Calculated properties

Q: What does DFT-r2SCAN give for Ru2Ca2GeSi (P4mm)?
A: The ΔHf is -0.7 eV/atom.

Q: What does DFT-r2SCAN give for VU3Li3Se8 (R-3m)?
A: The magnitude of the spin contribution to the uranium magnetic moment in the presence of SOC is 2.16 μ_B, the magnitude of the spin contribution to the vanadium magnetic moment in the presence of SOC is 2.38 μ_B and the total spin mag. moment incl. SO coupling is 9.68 μB per formula unit.

Task: estimate the DFT-r2SCAN result for RhNiMg2Sb2 (Ibam).
Answer: absolute value of eQV_zz/h at the nickel nucleus 9.05 MHz, highest-frequency Ni NQR line 4.73 MHz, Rh-site Vzz -3.40 ×10²¹ V/m², EFG asymmetry parameter η at the Rh site 0.70, Sb-site Vzz -14.5 ×10²¹ V/m² and EFG asymmetry parameter η at the Sb site 0.15

Q: What does DFT-r2SCAN give for Sr3YIr8 (R3m)?
A: The shear modulus G is 58.1 GPa, the modulus of elasticity is 157 GPa, the Poisson ratio (ν) is 0.35, the density ρ is 14 g/cm³, the B is 171 GPa and the universal anisotropy index (5G_V/GR + KV/KR − 6) is 0.06.

Q: What does DFT-r2SCAN give for AlGaPt (F-43m)?
A: The per-atom electron population of the occupied Pt(5d) states is 9.0, the Pt 5d-band center vs. EF (occupied states) is -4.22 eV, the per-atom electron population of the occupied Ga(4s) states is 1.1, the Ga 4s-band center vs. EF (occupied states) is -6.95 eV, the per-atom electron population of the occupied Ga(4p) states is 2.1 and the Ga 4p-band center vs. EF (occupied states) is -3.83 eV.

Task: estimate the DFT-HSE06 result for Li3Pr2(BO3)3 (P21/c) (remark: 4f levels left out).
Answer: calculated direct gap Eg^dir 6.43 eV

Task: estimate the r2SCAN+rVV10 shifted to the HSE06 gap result for C6H10CuN8O6 (P-1).
Answer: index of refraction at 589 nm along a principal axis tilted 29° from b 1.48, refractive index at 34° from [001] at a wavelength of 589 nm 1.77 and RI at 589 nm (vibration direction 45° from a) 1.81

Q: What does r2SCAN+rVV10 give for C10H12ClNO (P-1)?
A: The calculated electronic band gap is 3.6 eV.